Relaxed structures from a DFT study of SiH3(NMe2) adsorbed on GaAs(100)-(2×2), ending in As dimers with one H each

They can include metastable forms and reference structures, such as a clean host or a free molecule. Learned potentials proposed many of the starting structures, and made any amorphous part.

A slab (As40C2Ga32H17NSi), relaxed in r2SCAN+rVV10 with the first 36 atoms held:
93
Lattice="11.2952 0 0 0 11.2952 0 0 0 35" pbc="T T F"
H 3.93 3.989 5
H 10.189 4.482 5
H 9.578 9.637 5
H 4.541 10.13 5
As 6.582 0.918 6.049
As 1.889 1.906 6.049
As 0.935 6.565 6.049
As 7.537 7.554 6.049
As 3.645 3.647 6.444
As 10.473 4.824 6.444
As 9.293 9.295 6.444
As 4.826 10.472 6.444
Ga 2.819 0.202 7.573
Ga 5.653 2.621 7.573
Ga 0.199 2.83 7.589
Ga 2.625 5.642 7.589
Ga 8.466 5.85 7.573
Ga 0.005 8.269 7.573
Ga 5.846 8.477 7.589
Ga 8.273 11.289 7.589
As 9.883 1.412 8.899
As 7.059 4.236 8.864
As 4.236 7.059 8.899
As 1.412 9.883 8.864
As 4.236 1.412 9.125
As 9.883 7.059 9.125
As 1.412 4.236 9.158
As 7.059 9.883 9.158
Ga 0 0 10.434
Ga 5.648 0 10.434
Ga 2.824 2.824 10.434
Ga 8.471 2.824 10.434
Ga 0 5.648 10.434
Ga 5.648 5.648 10.434
Ga 2.824 8.471 10.434
Ga 8.471 8.471 10.434
As 4.288 4.192 11.841
As 9.83 4.279 11.839
As 9.935 9.84 11.839
As 4.184 9.928 11.838
As 1.454 1.362 11.852
As 7.018 1.463 11.854
As 7.1 7.008 11.854
As 1.371 7.109 11.853
Ga 8.493 0.002 13.113
Ga 11.273 2.822 13.111
Ga 2.846 5.65 13.115
Ga 5.624 8.469 13.112
Ga 5.649 2.848 13.405
Ga 8.464 5.617 13.403
Ga 0.003 8.496 13.399
Ga 2.827 11.275 13.401
As 1.413 4.232 14.44
As 7.057 9.883 14.439
As 9.886 1.411 14.475
As 4.237 7.061 14.478
As 4.237 1.415 14.876
As 7.056 4.233 14.917
As 9.881 7.055 14.861
As 1.417 9.886 14.899
Ga 11.276 0.243 16.091
Ga 8.507 2.575 16.1
Ga 2.591 2.869 16.08
Ga 0.237 5.615 16.062
Ga 5.602 5.886 16.109
Ga 2.853 8.234 16.095
Ga 8.232 8.498 16.059
Ga 5.889 11.26 16.074
As 10.481 3.646 17.218
As 3.622 4.84 17.236
As 4.83 9.297 17.223
As 9.311 10.451 17.201
As 7.574 0.878 17.622
As 0.928 1.914 17.629
As 1.881 6.571 17.622
As 6.574 7.566 17.625
H 4.497 1.692 18.407
H 6.419 3.492 18.448
H 9.627 10.101 18.638
H 10.162 3.995 18.655
H 3.935 4.48 18.675
H 4.516 9.644 18.661
C 6.462 3.839 19.484
H 6.454 4.936 19.47
Si 4.605 1.818 19.888
H 7.423 3.511 19.906
N 5.32 3.346 20.227
H 5.347 0.621 20.384
H 3.262 1.815 20.517
H 5.16 5.015 21.487
C 5.216 3.923 21.556
H 4.311 3.568 22.053
H 6.077 3.671 22.191

A slab (As40C2Ga32H17NSi), relaxed in r2SCAN+rVV10 with the first 36 atoms held:
93
Lattice="11.2952 0 0 0 11.2952 0 0 0 35" pbc="T T F"
H 3.93 3.989 5
H 10.189 4.482 5
H 9.578 9.637 5
H 4.541 10.13 5
As 6.582 0.918 6.049
As 1.889 1.906 6.049
As 0.935 6.565 6.049
As 7.537 7.554 6.049
As 3.645 3.647 6.444
As 10.473 4.824 6.444
As 9.293 9.295 6.444
As 4.826 10.472 6.444
Ga 2.819 0.202 7.573
Ga 5.653 2.621 7.573
Ga 0.199 2.83 7.589
Ga 2.625 5.642 7.589
Ga 8.466 5.85 7.573
Ga 0.005 8.269 7.573
Ga 5.846 8.477 7.589
Ga 8.273 11.289 7.589
As 9.883 1.412 8.899
As 7.059 4.236 8.864
As 4.236 7.059 8.899
As 1.412 9.883 8.864
As 4.236 1.412 9.125
As 9.883 7.059 9.125
As 1.412 4.236 9.158
As 7.059 9.883 9.158
Ga 0 0 10.434
Ga 5.648 0 10.434
Ga 2.824 2.824 10.434
Ga 8.471 2.824 10.434
Ga 0 5.648 10.434
Ga 5.648 5.648 10.434
Ga 2.824 8.471 10.434
Ga 8.471 8.471 10.434
As 4.289 4.193 11.838
As 9.831 4.279 11.841
As 9.935 9.838 11.838
As 4.184 9.926 11.839
As 1.453 1.363 11.853
As 7.019 1.462 11.853
As 7.102 7.009 11.854
As 1.37 7.109 11.853
Ga 8.495 0.002 13.11
Ga 11.272 2.82 13.115
Ga 2.846 5.649 13.112
Ga 5.624 8.467 13.113
Ga 5.655 2.854 13.401
Ga 8.468 5.621 13.405
Ga 11.293 8.491 13.403
Ga 2.821 11.27 13.399
As 1.412 4.236 14.441
As 7.059 9.885 14.437
As 9.88 1.411 14.477
As 4.236 7.056 14.478
As 4.238 1.417 14.861
As 7.063 4.236 14.914
As 9.881 7.055 14.879
As 1.408 9.88 14.9
Ga 11.266 0.238 16.093
Ga 8.514 2.588 16.109
Ga 2.587 2.855 16.065
Ga 0.236 5.599 16.08
Ga 5.616 5.89 16.105
Ga 2.849 8.229 16.091
Ga 8.225 8.51 16.069
Ga 5.889 11.273 16.06
As 10.494 3.629 17.236
As 3.642 4.822 17.223
As 4.812 9.317 17.202
As 9.286 10.473 17.219
As 7.544 0.911 17.628
As 0.941 1.899 17.622
As 1.901 6.556 17.627
As 6.545 7.59 17.623
H 7.354 4.514 18.397
H 9.151 6.445 18.498
H 4.492 9.664 18.639
H 10.156 3.965 18.675
H 3.959 4.476 18.661
H 9.604 10.123 18.656
H 10.595 6.446 19.522
C 9.498 6.456 19.536
Si 7.471 4.595 19.88
H 9.17 7.403 19.987
N 9.001 5.292 20.243
H 6.276 5.338 20.379
H 7.454 3.24 20.484
H 10.67 5.085 21.495
C 9.579 5.142 21.567
H 9.222 4.223 22.034
H 9.33 5.983 22.23

A slab (As40C2Ga32H17NSi), relaxed in r2SCAN+rVV10 with the first 36 atoms held:
93
Lattice="11.2952 0 0 0 11.2952 0 0 0 35" pbc="T T F"
H 3.93 3.989 5
H 10.189 4.482 5
H 9.578 9.637 5
H 4.541 10.13 5
As 6.582 0.918 6.049
As 1.889 1.906 6.049
As 0.935 6.565 6.049
As 7.537 7.554 6.049
As 3.645 3.647 6.444
As 10.473 4.824 6.444
As 9.293 9.295 6.444
As 4.826 10.472 6.444
Ga 2.819 0.202 7.573
Ga 5.653 2.621 7.573
Ga 0.199 2.83 7.589
Ga 2.625 5.642 7.589
Ga 8.466 5.85 7.573
Ga 0.005 8.269 7.573
Ga 5.846 8.477 7.589
Ga 8.273 11.289 7.589
As 9.883 1.412 8.899
As 7.059 4.236 8.864
As 4.236 7.059 8.899
As 1.412 9.883 8.864
As 4.236 1.412 9.125
As 9.883 7.059 9.125
As 1.412 4.236 9.158
As 7.059 9.883 9.158
Ga 0 0 10.434
Ga 5.648 0 10.434
Ga 2.824 2.824 10.434
Ga 8.471 2.824 10.434
Ga 0 5.648 10.434
Ga 5.648 5.648 10.434
Ga 2.824 8.471 10.434
Ga 8.471 8.471 10.434
As 4.288 4.191 11.839
As 9.832 4.279 11.839
As 9.936 9.84 11.838
As 4.184 9.927 11.841
As 1.454 1.361 11.854
As 7.017 1.461 11.853
As 7.1 7.01 11.853
As 1.371 7.11 11.853
Ga 8.494 0.002 13.111
Ga 11.272 2.82 13.113
Ga 2.848 5.651 13.111
Ga 5.624 8.469 13.115
Ga 5.645 2.844 13.402
Ga 8.469 5.622 13.399
Ga 0.008 8.503 13.401
Ga 2.821 11.27 13.405
As 1.411 4.239 14.437
As 7.061 9.884 14.439
As 9.884 1.409 14.477
As 4.233 7.06 14.478
As 4.234 1.408 14.879
As 7.055 4.233 14.9
As 9.886 7.065 14.86
As 1.416 9.885 14.914
Ga 11.264 0.243 16.104
Ga 8.496 2.583 16.089
Ga 2.577 2.863 16.07
Ga 0.242 5.626 16.06
Ga 5.618 5.887 16.093
Ga 2.867 8.237 16.111
Ga 8.236 8.503 16.063
Ga 5.885 11.246 16.078
As 10.458 3.671 17.201
As 3.638 4.827 17.219
As 4.85 9.277 17.236
As 9.291 10.469 17.221
As 7.551 0.908 17.625
As 0.895 1.944 17.623
As 1.896 6.56 17.629
As 6.59 7.547 17.622
H 3.512 0.795 18.418
H 1.725 10.161 18.423
H 10.138 4.018 18.637
H 3.958 4.479 18.656
H 4.519 9.62 18.675
H 9.609 10.125 18.659
H 4.962 0.862 19.431
C 3.865 0.859 19.452
H 3.528 1.822 19.86
Si 1.866 10.282 19.901
N 3.39 11.018 20.216
H 0.667 11.013 20.407
H 1.888 8.943 20.54
C 3.981 10.938 21.54
H 5.072 10.893 21.461
H 3.641 10.037 22.053
H 3.726 0.511 22.165

A slab (As40C2Ga32H17NSi), relaxed in r2SCAN+rVV10 with the first 36 atoms held:
93
Lattice="11.2952 0 0 0 11.2952 0 0 0 35" pbc="T T F"
H 3.93 3.989 5
H 10.189 4.482 5
H 9.578 9.637 5
H 4.541 10.13 5
As 6.582 0.918 6.049
As 1.889 1.906 6.049
As 0.935 6.565 6.049
As 7.537 7.554 6.049
As 3.645 3.647 6.444
As 10.473 4.824 6.444
As 9.293 9.295 6.444
As 4.826 10.472 6.444
Ga 2.819 0.202 7.573
Ga 5.653 2.621 7.573
Ga 0.199 2.83 7.589
Ga 2.625 5.642 7.589
Ga 8.466 5.85 7.573
Ga 0.005 8.269 7.573
Ga 5.846 8.477 7.589
Ga 8.273 11.289 7.589
As 9.883 1.412 8.899
As 7.059 4.236 8.864
As 4.236 7.059 8.899
As 1.412 9.883 8.864
As 4.236 1.412 9.125
As 9.883 7.059 9.125
As 1.412 4.236 9.158
As 7.059 9.883 9.158
Ga 0 0 10.434
Ga 5.648 0 10.434
Ga 2.824 2.824 10.434
Ga 8.471 2.824 10.434
Ga 0 5.648 10.434
Ga 5.648 5.648 10.434
Ga 2.824 8.471 10.434
Ga 8.471 8.471 10.434
As 4.287 4.193 11.838
As 9.831 4.279 11.838
As 9.935 9.84 11.84
As 4.184 9.926 11.84
As 1.453 1.362 11.854
As 7.019 1.461 11.852
As 7.1 7.01 11.853
As 1.371 7.11 11.854
Ga 8.496 0.005 13.114
Ga 11.269 2.819 13.113
Ga 2.848 5.652 13.113
Ga 5.624 8.468 13.115
Ga 5.652 2.85 13.399
Ga 8.467 5.621 13.4
Ga 0.002 8.496 13.402
Ga 2.821 11.269 13.402
As 1.409 4.236 14.436
As 7.059 9.885 14.439
As 9.878 1.418 14.483
As 4.24 7.055 14.482
As 4.236 1.413 14.866
As 7.06 4.234 14.904
As 9.883 7.058 14.868
As 1.411 9.883 14.909
Ga 11.262 0.244 16.098
Ga 8.497 2.591 16.112
Ga 2.582 2.857 16.062
Ga 0.238 5.611 16.067
Ga 5.621 5.878 16.105
Ga 2.856 8.228 16.098
Ga 8.232 8.506 16.065
Ga 5.885 11.262 16.068
As 10.483 3.646 17.224
As 3.633 4.823 17.213
As 4.834 9.293 17.218
As 9.284 10.473 17.22
As 7.541 0.907 17.628
As 0.93 1.914 17.626
As 1.896 6.556 17.627
As 6.575 7.561 17.622
H 7.072 4.205 18.315
H 3.935 4.457 18.647
H 10.177 3.997 18.662
H 4.518 9.638 18.656
H 9.601 10.123 18.657
Si 6.914 3.916 19.785
H 5.743 3.014 19.919
H 8.177 3.264 20.213
H 5.136 6.703 20.335
H 7.719 7.089 20.503
H 4.56 5.101 20.837
N 6.649 5.277 20.787
H 8.697 5.689 20.983
C 5.335 5.851 21.001
C 7.732 6.181 21.122
H 5.245 6.206 22.035
H 7.658 6.487 22.172
